DFT results

Compound	Space group	Functional	Remark	Result
Ge4I3Br5	Cm	TM	doubtful	hole mass (harmonic mean over directions) 1.508 m_e
Ba₄TeO₃	No. 221	DFT (LDA)	-	hole mass (harmonic mean over directions) 0.599 m_e
KScS₂	No. 164	DFT (LDA)	-	hole mass (harmonic mean over directions) 0.444 m_e
BaB₂HfO₆	No. 148	DFT-PBEsol	doubtful	hole mass (harmonic mean over directions) 4.737 m_e
Mg2Hg2SSeTe2	Cmm2	TASK	-	hole mass (harmonic mean over directions) 0.334 m_e
CsLiS	No. 194	TASK	doubtful	hole mass (harmonic mean over directions) 1.141 m_e
Ba₂MgSe₂I₂	No. 139	LAK	-	hole mass (harmonic mean over directions) 0.745 m_e
CsRb₂InBr₂Cl₂	No. 10	DFT-HSE06	doubtful	hole mass (harmonic mean over directions) 2.216 m_e
ScTlGeCl₆	No. 149	DFT (LDA)	-	hole mass (harmonic mean over directions) 1.977 m_e
Cu₂GaAlSeS₃	No. 1	DFT-r2SCAN	-	hole mass (harmonic mean over directions) 0.554 m_e; highest zone-centre vibration of the computed cell 432.1 cm⁻¹; energy of mixing from Cu2GaAlSe4 and Cu2GaAlS4 in the I-4 structure 5.148 meV/atom
AlWN₃	No. 40	DFT-PBEsol	doubtful	hole mass (harmonic mean over directions) 2.728 m_e
SrMgNI	P-6m2	TASK	doubtful	hole mass (harmonic mean over directions) 3.931 m_e
K4CaSnSe2Te2	Pm	DFT-PBEsol	-	hole mass (harmonic mean over directions) 1.261 m_e
La₂TeSeO₆F₂	No. 1	r²SCAN+D4	-	hole mass (harmonic mean over directions) 2.261 m_e
K₂MgGeO₄	No. 82	DFT-PBEsol	-	hole mass (harmonic mean over directions) 3.675 m_e; shear modulus (Hill average) 24.87 GPa; Young's modulus (Hill average) 65.16 GPa; elastic constant C11 127.6 GPa; elastic constant C12 31.41 GPa
Cs2LiSb	F-43m	MVS	-	hole mass (harmonic mean over directions) 0.907 m_e
SnSi₃Ge₆	No. 8	HSE12	-	hole mass (harmonic mean over directions) 0.145 m_e; energy of mixing from SnGe9 and SnSi9 in the Imm2 structure 13.62 meV/atom
CsCP	R3m	DFT-PBEsol	doubtful	hole mass (harmonic mean over directions) 1.712 m_e
Al₂BP₂As	No. 156	DFT (LDA)	-	hole mass (harmonic mean over directions) 0.289 m_e; shear modulus (Hill average) 56.39 GPa; Young's modulus (Hill average) 141.9 GPa; elastic constant C11 173.4 GPa; elastic constant C12 52.78 GPa
NaICl₂	No. 194	DFT-PBEsol	-	hole mass (harmonic mean over directions) 1.238 m_e; elastic constant C11 16.26 GPa; elastic constant C12 7.84 GPa; elastic constant C13 13.90 GPa; elastic constant C33 56.52 GPa
SrZn₂PbTeSe₃	No. 6	DFT-PBEsol	doubtful	hole mass (harmonic mean over directions) 0.472 m_e
CsIrTe₂	No. 164	AK13	-	hole mass (harmonic mean over directions) 1.056 m_e
CaMgSe₂	No. 160	GLLB-SC	-	hole mass (harmonic mean over directions) 0.523 m_e
LiCa₂AgI₆	No. 146	PBEsol+D3(BJ)	doubtful	hole mass (harmonic mean over directions) 1.587 m_e
MgAlGaSnAs₄	No. 82	TM	-	hole mass (harmonic mean over directions) 0.200 m_e; energy of mixing from MgGa2SnAs4 and MgAl2SnAs4 in the I-42m structure 1.066 meV/atom
Si₃GeS₈	No. 1	r²SCAN+D3(BJ)	-	hole mass (harmonic mean over directions) 1.479 m_e; highest zone-centre vibration of the computed cell 595.6 cm⁻¹; energy of mixing from SiS2 and GeS2 in the P21/c structure 0.820 meV/atom
In₂SnO₅	No. 63	DFT-PBEsol	-	hole mass (harmonic mean over directions) 1.133 m_e; shear modulus (Hill average) 50.50 GPa; Young's modulus (Hill average) 136.2 GPa; Poisson's ratio (Hill average) 0.349; longitudinal speed of sound in a polycrystal 5.897 km/s
Sb₂SeS₃	No. 8	rVV10	-	hole mass (harmonic mean over directions) 0.399 m_e; shear modulus (Hill average) 9.35 GPa; Young's modulus (Hill average) 25.15 GPa; highest zone-centre vibration of the computed cell 341.1 cm⁻¹; energy of mixing from SbSe2 and SbS2 in the C2/m structure -5.173 meV/atom; Poisson's ratio (Hill average) 0.346
La₂YCu₃O₆	No. 12	SOGGA	doubtful	hole mass (harmonic mean over directions) 1.964 m_e
NaAu₃ZrSe₄	No. 215	DFT-r2SCAN	-	hole mass (harmonic mean over directions) 0.447 m_e
In₂Ga₂P₃Sb	No. 35	MS1	-	hole mass (harmonic mean over directions) 0.119 m_e
CaPdO₃	No. 148	mTASK	-	hole mass (harmonic mean over directions) 4.244 m_e